Calculated properties

hexagonal MgY₂Te₄ (P6̄m2), +2% biaxial strain in the (0001) plane / DFT (PBE) (remark: without LO-TO splitting) / highest zone-center phonon frequency 249 cm⁻¹
C, sheet, -0.5% uniaxial strain in its plane, at right angles to a shortest lattice vector / rSCAN (remark: doubtful: the k-mesh, or the interpolation on it, may be too coarse; without LO-TO splitting) / highest zone-center phonon frequency 1637 cm⁻¹
tetragonal BaPd₂P₂ (P4/mmm) / r2SCAN meta-GGA (remark: without LO-TO splitting) / highest zone-center phonon frequency 344 cm⁻¹
PbSi4C3Ge2 (P3m1) / GFN1-xTB (tight binding) (remark: without LO-TO splitting) / highest zone-center phonon frequency 666 cm⁻¹